Computed values

When a surface Hf atom (bonded to 6 O, and to Br of the adsorbate; 1.7 Å below the adsorbate-free surface's top heavy atom; one of 2 alike) beside the adsorbed product of the step O-H* + HfBr4 → O-HfBr3* + HBr on hydroxyl-covered monoclinic HfO2(-111) with OH densities of 2.3 nm⁻² (terminal) and 2.3 nm⁻² (bridging) (coverage 0.76 per nm²) is calculated with HSE06 ΔSCF on r2SCAN+rVV10 geometries (remark: its lab check passed, but had no case like this; the product may have lower forms; less sure for a transition metal in a compound), the Hf 4f7/2 core-level shift with respect to the substrate line is 0.11 eV.